Calculated properties

At the r²SCAN+rVV10 level, F-43m BP(111)B on P21/m V2O5(001) shows a W_sep of 1.24 J m-2, a shortest interatomic distance across the interface of 1.34 angstrom and an interface dipole (ID) of -2.26 eV.

According to r2SCAN, the 193Ir Mössbauer spectrum of BiIrO4 (C2/c) has an Ir Mössbauer ΔEQ of 2.73 mm/s, a principal EFG component Vzz at the Ir site of 16.8 ×10²¹ V/m² and a quadrupole asymmetry parameter for iridium of 0.58.

At the r2SCAN level, 193Ir Mössbauer spectroscopy of IrPdAl2 (P4/mmm, No. 123) shows an Ir Mössbauer ΔEQ of -1.55 mm/s, a principal EFG component Vzz at the Ir site of -10.1 ×10²¹ V/m² and a quadrupole asymmetry parameter for iridium of 0.00.

At the r2SCAN level, BaSrAl (I4mm, No. 107) shows an abs(CQ) for Sr of 23.4 MHz, a frequency of the uppermost Sr NQR line of 3.89 MHz, a principal EFG component Vzz at the Al site of -0.87 ×10²¹ V/m², a quadrupole asymmetry parameter for aluminum of 0.00, an abs(CQ) for Al of 3.07 MHz and a frequency of the uppermost Al NQR line of 0.920 MHz.

According to HSE06 + spin-orbit coupling, conduction-band electrons in lithium nitridotungstate (P4_2/nmc, No. 137) has a Seebeck coefficient α for a doping density of 1e+18/cm³ at 900 K of -800 μV/K, a Seebeck coefficient α for a doping density of 1e+19/cm³ at 900 K of -602 μV/K, a Seebeck coefficient α for a doping density of 1e+20/cm³ at 900 K of -404 μV/K and a Seebeck coefficient α for a doping density of 1e+21/cm³ at 900 K of -211 μV/K.

At the GW (G₀W₀@HSE06) level, Ag2CdGeTe2Se2 (Fmm2, No. 42) shows a theoretical minimum direct energy gap of 0.80 eV.

According to r²SCAN with HSE06 band edges, a Ti_Sm center in Sm2Ti2O5S2 (I4/mmm, No. 139) (remark: further charges may be stable; 4f levels left out) has a (+/0) defect level below the bottom of the conduction band of 0.36 eV.

According to r2SCAN, CsHgHF6 (Cm) has an abs(CQ) for Hg of 180 MHz and a frequency of the uppermost Hg NQR line of 90.2 MHz.

According to r²SCAN + spin-orbit coupling, NiPt (Cmcm) has a magnetocrystalline anisotropy constant of 0.84 MJ/m³, an E_MAE of 0.14 meV per magnetic atom, a μ₀H_a of 3.4 T, a magnetic hardness parameter of 1.68 and a theoretical limit of the magnetic energy product (BH)_max of 74 kJ/m³.

According to r²SCAN+rVV10 and r²SCAN, YBiS3 (P2_1/m, No. 11) has a polaron-renormalized hole effective mass of 1.1 m_0.

At the r2SCAN level, the 197Au Mössbauer spectrum of Hf2NbAu (P4/mmm) shows an Au Mössbauer ΔEQ of -3.06 mm/s, a principal EFG component Vzz at the Au site of -28.9 ×10²¹ V/m² and a quadrupole asymmetry parameter for gold of 0.00.

At the r2SCAN level, 193Ir Mössbauer spectroscopy of La3Ir2Pt2Ge4 (Immm, No. 71) shows an Ir Mössbauer ΔEQ of 0.48 mm/s, a principal EFG component Vzz at the Ir site of 2.69 ×10²¹ V/m² and a quadrupole asymmetry parameter for iridium of 0.97.

At the HSE06 + spin-orbit coupling level, hole carriers in CaScO(AsO4) (C2/c, No. 15) shows a highest power factor normalised by the relaxation time at 300 K of 31 ×10¹⁰ W/(m K² s), a highest power factor normalised by the relaxation time at 600 K of 47 ×10¹⁰ W/(m K² s) and a highest power factor normalised by the relaxation time at 900 K of 50 ×10¹⁰ W/(m K² s).

At the r²SCAN with HSE06 band edges level, a Nb_Ti center in TiSnO4 (Cm, No. 8) (on the 2a site, fractional coordinates 0.34, 0, 0.82) (remark: further charges may be stable) shows a (+/0) defect level above the top of the valence band of 3.11 eV and a (+/0) defect level below the bottom of the conduction band of 0.56 eV.

According to r²SCAN + spin-orbit coupling, MgZn4Se5 (P3m1) has a relaxation-time-normalized electrical conductivity of the undoped crystal parallel to the a axis at 900 K of 3.5e-05 ×10¹⁸ per Ω m s and a σc/τ (undoped, 900 K) of 2.3e-05 ×10¹⁸ per Ω m s.

At the r2SCAN level, Nb6Pd5Au (Immm, No. 71) shows a principal EFG component Vzz at the Au site of -12.9 ×10²¹ V/m², a quadrupole asymmetry parameter for gold of 0.00, an abs(CQ) for Au of 171 MHz and a frequency of the uppermost Au NQR line of 85.6 MHz.